[r2SCAN] Mg₂Rh₃Sn (Cmmm): E_form = -0.62 eV per atom
[r2SCAN] CuAuSi₂ (P2/m): E_form = 0.02 eV per atom
[r²SCAN+rVV10] Rb2TlAgBr6 (P21/c): E_form = -1.17 eV per atom
[r2SCAN] AgCuPuS₃ (P1̄): E_form = -0.99 eV per atom
[r2SCAN] Cu₂HfGa (P6₃/mmc): E_form = -0.32 eV per atom
[r2SCAN] Y2NiAl4Si2 (I4/mmm): E_form = -0.65 eV per atom
[r²SCAN+U] Ba₂Nd₂Co₄O₁₁ (P2/m): E_form = -2.28 eV per atom
[r2SCAN] Y₂Cu₃AuGa₄ (P4̄m2): E_form = -0.54 eV per atom
[r²SCAN+U] Ni4CoO8 (C2/m): E_form = -0.93 eV per atom
[r2SCAN] Ag₃SeF₂ (Immm): E_form = -0.85 eV per atom
[r2SCAN] PtAgSn₂ (P3̄m1): E_form = -0.28 eV per atom
[r2SCAN] RhPd₇ (Fm3̄m): E_form = 0.04 eV per atom